| formula | functional | result |
|---|---|---|
| film of CuAl on ZnO(0001) | r2SCAN meta-GGA | interfacial energy per unit area (γ_int) -2.57 J/m2 |
| NiSi on Ge(001) | r2SCAN meta-GGA | interfacial energy per unit area (γ_int) 1.28 J/m2 |
| orthorhombic Ca2Sn(100)/hexagonal GaN(10-10) | r²SCAN+rVV10 with HSE06 band edges | valence band lineup (Ca2Sn measured from GaN) 2.41 eV; conduction band lineup (Ca2Sn measured from GaN) -0.41 eV |
| Pbca ZnAs(010) on P42/mnm NiF2(100) | r²SCAN+rVV10 | W_sep 0.99 J/m2; shortest interfacial contact distance 2.01 Å; interfacial dipole -1.30 eV |